- intermetallic Mg<sub>4</sub>PdTl (I422, no. 97): HSE06 DOS near E<sub>F</sub> (about ±0.2 eV) 0.295 states/eV per atom, elastic modulus C<sub>11</sub> 52.29 GPa, elastic modulus C<sub>12</sub> 74.51 GPa, elastic modulus C<sub>13</sub> 31.26 GPa, elastic modulus C<sub>33</sub> 105.2 GPa, elastic modulus C<sub>44</sub> 17.11 GPa